compound	lab value	method	G_iso [GPa]	E (polycrystalline average) [GPa]	ν_iso	elastic stiffness c11 [GPa]	elastic stiffness c12 [GPa]	elastic stiffness c13 [GPa]
Cu2Mg Laves phase	shear modulus = 36 GPa (Voigt average from measured stiffnesses), C11 = 125 GPa, C12 = 71.7 GPa	r2SCAN	41.0	109	0.326	147	82.6	82.6